B2GP-PLYP-D3(BJ)//ωB97X-D3(BJ) run on Mn(CO)₄⁺ + CF₃ + 2e⁻ channel in electron ionization of gas-phase Mn(CF₃)(CO)₄ (remark: not checked against measurements; a ground state's spin is unsure) finished: thermodynamic threshold energy at 0 K = 10.66 eV
B2GP-PLYP-D3(BJ)//ωB97X-D3(BJ) run on gas-phase dissociative ionization e⁻ + Nb(O)H(OiPr)2 → Nb(O)H(OiPr)⁺ (rearranged) + OiPr + 2 e⁻ (remark: not checked against measurements; a ground state's spin is unsure) finished: thermodynamic threshold energy at 0 K = 12.65 eV
r2SCAN-D4//ωB97X-D3(BJ) run on gas-phase ion-pair formation e⁻ + TiCl3(hfac) → TiCl2(hfac)⁺ + Cl⁻ + e⁻, hfac: hexafluoroacetylacetonato (remark: not checked against measurements) finished: thermodynamic threshold energy at 0 K = 7.30 eV
CCSD(T)//ωB97X-D3(BJ) run on the gas-phase dissociative ionization e⁻ + HfCl4(C2H4) → HfCl3(C2H4)⁺ + Cl + 2 e⁻ (remark: not checked against measurements) finished: thermodynamic threshold energy at 0 K = 11.26 eV
B2GP-PLYP-D3(BJ)//ωB97X-D3(BJ) run on the gas-phase dissociative electron attachment e⁻ + Pd(OH)(Me-amd) → Pd(Me-amd) + OH⁻, Me-amd: N,N'-dimethylacetamidinato (remark: not checked against measurements) finished: thermodynamic threshold energy at 0 K = 1.31 eV
PBE0-D3(BJ)//ωB97X-D3(BJ) run on gas-phase dissociative ionization e⁻ + SbMe2(NHtBu) → SbMe2 + NHtBu⁺ (rearranged) + 2 e⁻ (remark: not checked against measurements) finished: thermodynamic threshold energy at 0 K = 7.39 eV
PBE0-D3(BJ)//ωB97X-D3(BJ) run on the gas-phase ion-pair formation e⁻ + Si(OMe)3(Me-amd) → Si(OMe)2(Me-amd)⁺ + OCH3⁻ + e⁻, Me-amd: N,N'-dimethylacetamidinato (remark: not checked against measurements) finished: thermodynamic threshold energy at 0 K = 7.37 eV
CCSD(T)//ωB97X-D3(BJ) run on Pt(C₂H₄)(CO)⁺ + CO + 2e⁻ channel in electron ionization of gas-phase Pt(C₂H₄)(CO)₂ (remark: not checked against measurements) finished: thermodynamic threshold energy at 0 K = 9.64 eV